First-principles data

According to DFT (PBEsol), the (001) surface of V$_{11}$Pt intermetallic (space group Immm) (thickness t = 6.2 Å) has a work function of 4.80 eV. At the HSE06 hybrid DFT level, the (100) surface of TiSiNbGe$_{3}$ (space group C2) (thickness t = 6.4 Å) shows a work function of 4.29 eV.